Computed values

Compound, Symmetry, Method, ΔEf [eV atom⁻¹]
MgNiAs, Pnma, r²SCAN+rVV10, -0.5